* CaSiO3 in P212121: HSE06 theoretical bandgap energy 6.66 eV
* tetragonal Au3Hf2Pd in P4mm, #99: PBEsol bulk modulus B 182 GPa
* orthorhombic PbPtS2Se2 in Imm2, #44: HLE17 (remark: doubtful: the gap is so narrow that the bands may be crossed or inverted) theoretical min. direct gap 0.025 eV
* monoclinic Cd2Se2SnTe2 in P2, #3, under 6 GPa pressure: HSE06 volume 28.3 A^3/atom
* orthorhombic platinum manganese in Pmma, #51: r²SCAN (remark: not the ground state; doubtful) DOS near E_F (about ±0.2 eV) 0.306 states/eV per atom, average v_F 8.732 10⁵ m/s, spin polarization near the Fermi level -15.34 %, largest local spin magnetic moment μ_spin 4.191 Bohr magnetons; vs experimental value: MnPt (tetragonal, P4/mmm): ordered moment = 4.3 μB (for Mn, 290 K)
* CuGaC4N4 in P-43m, +1.5% uniaxial strain along [111]: TASK theoretical bandgap energy 3.62 eV
* MgHg2ZnSeTe3 in Cm: HISS hole conductivity effective mass (directional harmonic mean) 0.231 m_0, energy relative to the composition-weighted average of Mg3ZnSeTe3 and Hg3ZnSeTe3 in their Cm forms -1.784 meV/atom
* orthorhombic ordered Sn0.5Ge0.4Si0.1 in Imm2, #44, under 6 GPa pressure: HSE06 volume 26.0 A^3/atom